Simulation summary

DFT-LDA gives a sheet of zirconium silicon telluride (P4/nmm) (2-layer) a cleavage energy of 0.43 J/m2.

PET-OMAD-S (machine-learned potential) gives a (0001) slab of D019 GaTi$_{3}$ (P6$_{3}$/mmc) (11.5 Å thick) a surface energy of 1.88 J/m2.

CHGNet 0.3.0 (machine-learned potential) predicts that the (001) surface of HfTe2 (Fd-3m) (8.4 Å film) has a surface energy of 0.12 J/m2.

PBE0@PBE gives a (001) slab of zinc metaphosphate (C2/c) (4.7 Å thick) a theoretical smallest direct gap of 5.410 eV.

DFT (PBEsol) gives AgLi$_{2}$P (P6$_{3}$/mmc) a lattice constant a of 4.279 Å, a lattice constant c of 7.615 Å, a density of 4.200 g/cm³, a mean distance to the nearest neighbour of 2.495 Å and a shortest distance between two atoms of 2.471 Å.

PET-OMat-S+D3(BJ) (machine-learned potential) predicts that a (11$\bar{2}$0) slab of ordered Mg$_{0.25}$Zn$_{0.75}$O (P3m1) (4.9 Å thick) has a surface energy of 1.35 J/m2.

DFT (PBEsol) gives a (111) slab of awaruite (FeNi$_{3}$) (4.0 Å thick) a surface energy of 2.36 J/m2.

DFT (PBE) gives the (110) surface of SnGeSe2 (Cmc21) (12.5 Å film) an electron affinity of 3.69 eV.